| crystal | symmetry | system | theory | result |
|---|---|---|---|---|
| monoclinic Ba(N$_3$)Cl | P2$_1$/m, No. 11 | - | DFT (r2SCAN) | maximum zone-center phonon frequency without the nonanalytic correction 2142 1/cm; position of the strongest Raman peak between 120 and 400 cm⁻¹ 201 1/cm; Raman scattering efficiency of the strongest peak in the 120–400 cm⁻¹ range 276.0 10⁻⁹ per cm and steradian; total Raman efficiency S$_{tot}$ in the 120–400 cm⁻¹ window without LO lines 647.5 10⁻⁹ per cm and steradian; area fraction of the most intense Raman band in the 120–400 cm⁻¹ range among all bands above 50 cm⁻¹ (excluding longitudinal modes) 35 % |
| defect chalcopyrite HgAl$_2$Se$_4$ | - | - | r2SCAN+rVV10 with independent particles and HSE06's gap | IPA optical dielectric constant 6.37; difference in optical absorption threshold between polarizations 0.15 eV; photovoltaic efficiency limit for an absorber thickness of 500 nm 12.2 %; linear absorption coefficient at a wavelength of 589 nm 0.00 per μm |
| tetragonal Li$_3$LaOI$_4$ | P4/nmm, No. 129 | temperature: 300 | Boltzmann equation in PET-MAD, on a structure that the potential relaxed and DFT didn't | average phonon linewidth-to-frequency ratio at 300 K from the Boltzmann transport equation with a machine-learned interatomic potential 16.2 % |
| Zr3Al2C4 | R-3m | - | r2SCAN+rVV10 | volume per atom 12.4 A^3/atom |
| orthorhombic CsAgCl$_2$ | - | - | r2SCAN+rVV10 | mass density 4.47 g/cm3; ΔE vs. competing phases -10 meV per atom; energy of cohesion 3.16 eV per atom |
| triclinic Hg$_3$Ga$_2$Te$_5$Br$_2$ | P1, No. 1 | - | r2SCAN+rVV10 | calculated band gap E$_g$ 1.41 eV |
| tetragonal AgGaSnSe$_4$ | I$\bar{4}$, No. 82 | - | r2SCAN+rVV10 | min ω$_{opt}$(Γ) 46 1/cm; frequency of the highest optical mode at the Γ point (LO–TO splitting included) 261 1/cm |
| Ba2NiRhF | R3m | - | r2SCAN+rVV10 | volume per atom 25.3 A^3/atom |
| rhombohedral Ta$_3$C$_2$S$_2$ | R$\bar{3}$m, No. 166 | - | DFT (r2SCAN) | net magnetization 0.00 μB per atom |
| rhombohedral ordered Cs$_{0.25}$Rb$_{0.75}$TaO$_3$ | R3m, No. 160 | - | DFT (r2SCAN) | net magnetization 0.00 μB per atom |
| tetragonal AcNi$_2$ | I4$_1$/amd, No. 141 | - | DFT (r2SCAN) | E$_f$ -0.20 eV per atom |
| trigonal Tl$_2$Ga$_2$Sb$_2$O$_7$ | P$\bar{3}$m1, No. 164 | - | DFT (r2SCAN) | net magnetization 0.00 μB per atom |